Simulation summary

r2SCAN+U run on YMnTeO6 (C2/c) finished: elastic constant (C11) = 265 GPa, elastic constant (C12) = 116 GPa, elastic constant (C13) = 99.9 GPa, elastic constant (C22) = 301 GPa, elastic constant (C23) = 102 GPa, elastic constant (C33) = 188 GPa
r2SCAN run on Bi2WO6 (C2/m, no. 12) finished: electron density of states mass = 2.9 m_e, effective density of conduction states at 300 K = 1.2e+20 per cm³, distance to the next conduction band = 0.03 eV, hole mass = 2.8 m_e, hole density of states mass = 5.5 m_e, effective density of valence states at 300 K = 3.2e+20 per cm³
r2SCAN run on La7Y (P-6m2, no. 187) finished: mean Bader basin volume (La) = 38.3 Å³, mean Bader basin volume (Y) = 35.6 Å³
r2SCAN+SOC run on Tl2Ca4O6(CO3) (Imm2, no. 44) finished: valence spin splitting = 0.00 meV, conduction spin splitting = 0.00 meV
r2SCAN+rVV10 run on Sr3Ca2LaTe6 (C2/m, no. 12) finished: calculated band gap with spin-orbit coupling = 0.00 eV
r2SCAN run on Ba9Sc2Si6O24 (R-3, no. 148) finished: field gradient Vzz (Sc) = -0.24 ×10²¹ V/m², field gradient's asymmetry (Sc) = 0.00, quadrupole coupling size (Sc) = 1.30 MHz, highest NQR line (Sc) = 0.278 MHz, field gradient Vzz (Si) = -3.19 ×10²¹ V/m², field gradient's asymmetry (Si) = 0.45
r2SCAN run on RhSi (Pnma, no. 62) finished: permittivity at 633 nm (ε1) = 19, permittivity at 633 nm (ε2) = 10
r2SCAN+rVV10 run on C26H19N3O6 (C2) finished: mean Bader charge (C) = 0.33 e, mean Bader charge (H) = 0.15 e, mean Bader charge (O) = -1.23 e, mean Bader charge (N) = -1.33 e